DFT results

With r²SCAN, we obtain for HfNiIrPt (Pmmm) a ρλ along the worst axis of 22.7 ×10⁻¹⁶ Ω m² and a degree of spin polarization of the current of -18 %. With r²SCAN, we obtain for TlPrMo2O8 (Pbcn) an a-axis hole mass m_h,a of 2.2 m0 and a hole mass parallel to the c-axis of 4.2 m0. Calculations on Cu2CrSe4 (P-42m) with r2SCAN+rVV10 yield a K_0 of 30 GPa. Calculations on MgZrZnSn (Pmmm) with r²SCAN yield an elastic stiffness C44 of 58.6 GPa, an elastic stiffness C55 of 60.1 GPa and an elastic stiffness C66 of 66.4 GPa. With HSE06, we obtain for Ag6MnSe4 (I-42m) a computed band-gap energy of 0.14 eV. Calculations on Rb2ReOCl5 (I4mm) with r2SCAN+rVV10 yield a Re quadrupolar coupling constant C_Q (absolute value) of 1077 MHz, a highest ν_NQR(Re) of 323 MHz, an oxygen electric field gradient (V_zz) of -6.79 ×10²¹ V/m², an asymmetry parameter of the electric field gradient at O of 0.00, an O quadrupolar coupling constant C_Q (absolute value) of 4.20 MHz and a highest ν_NQR(O) of 1.26 MHz. With r²SCAN, we obtain for TaRh3Al2 (P4/mmm) an unscreened plasma energy of the conduction electrons of 5.44 eV, a lowest bare plasma energy over all polarisations of 5.36 eV, a total solar absorptance of an opaque surface of 43 %, a luminous transmittance T_lum for a 10 nm thin film of 22 % and a mean imaginary part of the interband dielectric function from 800 to 2500 nm of 22. Calculations on Nb2CrCo3 (R-3m) with r²SCAN yield a K_0 of 180 GPa. With r²SCAN, we obtain for ScZrSi (P4/nmm) an average volume per atom of 20.5 Å3/atom. Calculations on NaGa2PaCl8 (P2/m) with r2SCAN+rVV10 yield a hole effective mass at 13° from the c axis of 3.2 m0, an effective mass of holes at 13° to the bc-plane normal of 3.9 m0 and a hole effective mass along the b axis of 7.1 m0. Calculations on Li4PaPu3S8 (R-3m) with r²SCAN yield an abs(m_spin) on Pa (SOC) of 0.93 μB, an abs(m_spin) on Pu (SOC) of 4.68 μB and a net μ_spin (SOC) of 16.45 μB per formula unit. Calculations on NaSr3UO6 (R-3c) with HSE06 yield a maximum magnitude of the atomic-sphere moment μ(U) of 0.87 μB. With r²SCAN, we obtain for SrLaMg2 (P4/mmm) a reflectance (λ = 450 nm) of 49 %, a reflectance (λ = 550 nm) of 57 %, a reflectance (λ = 633 nm) of 58 % and a reflectance (λ = 650 nm) of 58 %. With r²SCAN, we obtain for Cs2PtC2 (P-3m1) an E above hull of 0.0 meV per atom, an E_coh of 4.63 eV/atom, a density of 5.51 g cm⁻³ and a formation enthalpy with spin-orbit coupling of -0.156 eV/atom. Calculations on La2RuAg (P2/m) with r²SCAN yield a lanthanum electric field gradient (V_zz) of 8.29 ×10²¹ V/m², an asymmetry parameter of the electric field gradient at La of 0.28, a La quadrupolar coupling constant C_Q (absolute value) of 41.3 MHz, a highest ν_NQR(La) of 8.78 MHz, a ruthenium electric field gradient (V_zz) of -10.9 ×10²¹ V/m² and an asymmetry parameter of the electric field gradient at Ru of 0.22. With r²SCAN, we obtain for Pd2Pt8Ge (C2/m) an average Bader volume of Pd of 14.0 Å3, an average Bader volume of Pt of 15.9 Å3 and an average Bader volume of Ge of 11.3 Å3. Calculations on CsBiHgTe3 (Cmcm) with r2SCAN shifted to the HSE06 gap+SOC yield a computed blueshift of the absorption onset from the bandgap of 0.37 eV, an optical absorption edge at 10 μm⁻¹ (direct transitions only) of 1.31 eV, a direct-transition absorption coefficient α(589 nm) of 35 per μm and an ideal solar cell efficiency for a 0.5 μm thick absorber with direct absorption only of 13.8 %. Calculations on Ti6O11 (P-1) with r2SCAN+U yield a depth of the opposite-spin VBM below the overall VBM of 0.20 eV and a spin splitting between the conduction band edges of 0.07 eV. With r²SCAN, we obtain for NiZn3 (I4/mmm) an average volume per atom of 12.6 Å3/atom. Calculations on Mn3F10 (P-1) with r2SCAN+U yield an average Bader volume of Mn of 7.4 Å3 and an average Bader volume of F of 14.7 Å3. With r²SCAN, we obtain for Ca3Ag2Ga (P4/mmm) an average volume per atom of 24.8 Å3/atom. With r²SCAN, we obtain for Sc3InN2 (P63/mmc) an elastic stiffness C11 of 273 GPa, an elastic stiffness C12 of 77.1 GPa, an elastic stiffness C13 of 53.7 GPa, an elastic stiffness C33 of 255 GPa and an elastic stiffness C44 of 81.5 GPa. Calculations on La2Pd8P (Amm2) with r²SCAN yield a reflectance (λ = 450 nm) of 54 %, a reflectance (λ = 550 nm) of 58 %, a reflectance (λ = 633 nm) of 59 % and a reflectance (λ = 650 nm) of 58 %. With r2SCAN+rVV10, we obtain for AlSb (P42/mnm) an electron band mass of 0.24 m0. In the lab, AlSb (F-43m) shows an electron mass of 0.39 m_e (300 K). With r²SCAN, we obtain for Ir2ZnB (Cmcm) a formation energy per atom of -0.31 eV/atom. With r²SCAN, we obtain for CaLa2Ni9 (R-3m) a plasma energy of 2.46 eV, a Fermi velocity v_F (rms) of 2.48 ×10⁵ m/s, a ρ_0λ product of 21.9 ×10⁻¹⁶ Ω m², a plasma frequency along the direction where it is lowest of 2.03 eV, a maximum Drude plasma frequency of 2.66 eV and a product of bulk resistivity and mean free path (ρ_0λ) along the optimal axis of 19.6 ×10⁻¹⁶ Ω m². Calculations on Ta5Nb6Au (Immm) with r²SCAN yield an abs. cross section per particle volume (small sphere in water, 400–700 nm) of 14 μm²/μm³ and an abs. cross section per particle volume (small sphere in water, 700–1350 nm) of 3.5 μm²/μm³. Calculations on Na5AuP2 (P63/mmc) with r2SCAN shifted to the HSE06 gap yield a n_∞ of 2.58, an electronic part of the relative permittivity (ε_el) of 6.64, a refractive index at 589 nm of 3.28, a long-wavelength Δn of 0.752, an optical anisotropy Δn (589 nm) of 1.646 and an optical absorption edge at 1 μm⁻¹ (direct transitions only) of 1.74 eV. With r²SCAN, we obtain for CoAuZn6 (P4/mmm) an average volume per atom of 13.8 Å3/atom. Calculations on C13H12F3NO2 (P21) with HSE06 yield a computed band-gap energy of 4.40 eV. With r²SCAN, we obtain for Tl2Pt2O7 (Fd-3m) a thallium 6s occupation number per atom of 0.9, a Tl 6s-band center vs. VBM (occupied states) of -5.50 eV, a thallium 6p occupation number per atom of 0.7, a Tl 6p-band center vs. VBM (occupied states) of -3.71 eV, a platinum 5d occupation number per atom of 7.6 and a Pt 5d-band center vs. VBM (occupied states) of -3.77 eV. Calculations on TlHgIrCl6 (P312) with r2SCAN+rVV10 yield a VB1–VB2 splitting of 0.10 eV.